We ran PBE+U on Ag₂F₆NaV in P2₁/c and found that its a is 5.794 Å, its unit-cell edge length b is 5.868 Å, its cell length c is 10.14 Å and its lattice angle β of the conventional cell is 124.4 degrees.